Simulation summary

Pb<sub>3</sub>Se<sub>2</sub>Te in C2/c, monoclinic by DFT-PBEsol -> atomic volume 29.9 Å3/atom
ordered Sc<sub>0.5</sub>Al<sub>0.5</sub>N in R-3m, rhombohedral, R-3m configuration, 12% heteroatomic pairs by DFT-PBEsol -> enthalpy of formation -1.66 eV per atom